DFT results

Li2MnO4Sn [Pc] / r²SCAN / shear modulus 30 GPa / Young's modulus 78 GPa
HfMn3 [I4mm] / r²SCAN / energy of formation 0.07 eV per atom
MoTaW [Fmm2], (001) surface / r²SCAN / surface energy 3.03 J/m²
La4Te3Zn [R-3m] / r²SCAN / ratio of the second-greatest to the greatest of the three principal plasma energies 0.98 / share of sunlight that a flat surface absorbs 52 % / transmittance of daylight through a film 10 nm thick 67 % / plasmonic quality −ε1/ε2 at 633 nm 0.19 / reflectance at 633 nm 34 % / contrast of the reflectance between polarisations at 633 nm 3 points
Fe3Ir [P4/mmm], (311) surface / r²SCAN / surface energy 2.71 J/m²
BaCuTe3Y [Cmcm] / DD-RSH-CAM with spin-orbit coupling / computed band gap 1.16 eV
Nb5W [Cmmm] / r²SCAN / computed band gap 0.00 eV
LaMnSi2 [Cmcm], (150) surface / r²SCAN / surface energy 1.01 J/m²
RbLiSe [P4/nmm] / r²SCAN / density 3.56 g/cm³ / energy above competing phases -39 meV/atom / cohesive energy 3.00 eV/atom
As3Se2 [R-3m] / r2SCAN+rVV10 / bulk modulus 42 GPa
hexagonal YGaO3 [P63cm] / AMSET without the carriers' screening of phonons (r2SCAN's bands fitted to HSE06's, with spin-orbit coupling) / mobility of electrons at 900 K by AMSET 11 cm²/(V s) / peak power factor with electrons at 900 K by AMSET 2.5 μW/(cm K²) / Seebeck coefficient with 10¹⁹ electrons per cm³ at 900 K by AMSET -295 μV/K / peak figure of merit with electrons at 900 K for an assumed lattice 0.18 / mobility of electrons at 900 K by AMSET along the second-best axis 11 cm²/(V s) / rate at which polar phonons scatter electrons in the pure crystal at 900 K 370.3 per ps
Fe10O11 [P-1] / r2SCAN+U / largest atomic moment 3.94 μB / magnetisation 0.00 T / lead of parallel spins over the best other order -54 meV per magnetic atom
Cd4SSeTe2 [I-42m] / HSE / computed band gap 1.38 eV
lanthanum oxysulfate [C2/c] / HSE / lattice thermal conductivity along a at 300 K by the Boltzmann equation in HSE06 2.13 W/(m K) / lattice thermal conductivity along b at 300 K by the Boltzmann equation in HSE06 3.74 W/(m K) / lattice thermal conductivity along c at 300 K by the Boltzmann equation in HSE06 3.65 W/(m K) / free path beyond which half of the heat is carried at 300 K by the Boltzmann equation in HSE06 11.4 nm / mean lattice thermal conductivity with one isotope of each element at 300 K by the Boltzmann equation in HSE06 3.12 W/(m K) / share of the heat-carrying phonons' scattering that is by four-phonon collisions at 300 K by the Boltzmann equation in HSE06 12.8 %
BiCa2Pd2 [P4/mbm] / r²SCAN / shear modulus 23 GPa / Young's modulus 61 GPa
sulvanite-type copper tantalum telluride / r²SCAN / volume 26.5 Å³ per atom